At the r2SCAN meta-GGA level, Y5Re2O12 (C2/m) shows a computed E_gap of 0.2 eV.
At the r²SCANh level, SrLa2Mg3Sb2O12 (P1) shows a computed E_gap of 5.3 eV.
According to HSE06 hybrid DFT, Sr3Ge2B6O16 (P-1) has a computed E_gap of 6.6 eV.
At the HSEsol level, MgCdSe2 (Pna21) shows a computed E_gap of 2.5 eV.
According to HSE06 hybrid DFT, monoclinic Cd3TeO6 has a computed E_gap of 2.4 eV.
At the HSE06 hybrid DFT level, CdGa4Sb4S (R3m) shows a computed E_gap of 0.7 eV.
At the HSE06 hybrid DFT level, Sr2P2S6 (R-3) shows a computed E_gap of 4.1 eV.
According to r2SCAN meta-GGA, Ga2BiAs (I-42d) has a computed E_gap of 0.0 eV.
According to r2SCAN meta-GGA, ThRh2Au (P4/mmm) has a computed E_gap of 0.0 eV.
At the r2SCAN meta-GGA level, LaPd4Sn12 (Im-3) shows a computed E_gap of 0.0 eV.
At the HSE06+D3 level, Cd4ZnSe5 (R3m) shows a computed E_gap of 1.6 eV.
At the HSE06 hybrid DFT level, ilmenite-type ZnGeO3 (R-3) shows a computed E_gap of 4.1 eV.
According to r2SCAN meta-GGA, TbPtIn (P-62m) (remark: 4f levels left out) has a computed E_gap of 0.0 eV.
According to r2SCAN meta-GGA, ZrMn6Si6 (P6/mmm) has a computed E_gap of 0.0 eV.
At the HSE06 hybrid DFT level, CuCd2InS4 (I-42m) shows a computed E_gap of 1.5 eV.
According to r²SCAN+D4, Cd3(TeO3)2Cl2 (C2/m) has a computed E_gap of 3.1 eV.
According to HSE06 hybrid DFT, Sr7ZrN6 (Pbcn) has a computed E_gap of 1.9 eV.
According to HSE06+D3, Lu2SeS2 (Immm) has a computed E_gap of 2.5 eV.
According to HSE06 hybrid DFT, Ba3MnNb2O9 (P-3m1) has a computed E_gap of 2.9 eV.
According to evGW0, BaZnOTe (R3m) has a computed E_gap of 3.5 eV.
According to r²SCAN0, Zn2Ge3O8 (P4_332) has a computed E_gap of 6.0 eV.
At the HSE06 hybrid DFT level, Y2S3 (R-3c) shows a computed E_gap of 3.4 eV. In experiments on Y2S3 (monoclinic, P21/m), the band gap is 2.58 eV.
According to HSE06 hybrid DFT, Au2GaAlO4 (P-3m1) has a computed E_gap of 1.4 eV.
According to HSE06 with spin-orbit coupling, HgZn3Te4 (P-43m) has a computed E_gap of 1.3 eV.